Calculations on the neutral Sn self-interstitial in ZrTiSnS6 (space group P3m1, trigonal) (36-atom supercell) with BEEF-vdW (remark: doubtful: the moment doesn't fit the electron count, so bands are partly filled on this k-mesh) yield a calculated widest gap near the Fermi level of 0.215 eV and a calculated gap between filled and empty levels of 0.000 eV.